Computed values

1. PF3(ads) → PF2(ads) + F(ads) on the Ru(0001) surface: optB88-vdW//rev-vdW-DF2 (remark: the same calculation in rev-vdW-DF2 missed its lab check) activation barrier from the adsorbed reactant 0.94 eV, energy of the transition state relative to the gas-phase reactant -0.86 eV
2. reaction MoCpN* → MoN* + (Cp)* on Mo(110): rev-vdW-DF2 (remark: this method missed its lab check) activation barrier from the adsorbed reactant 0.82 eV